{"formula": "a regular Si-Si bond near the interface of nitrided SiO2 on Si(001)", "case": "1.1 Å into the Si from interface 2, at a site bonded to 1 O + 3 Si", "xc": "TASK", "remark": "one site in one model; shallow levels aren't counted", "charge state stable for all Fermi levels in the Si band gap [e]": 0.00}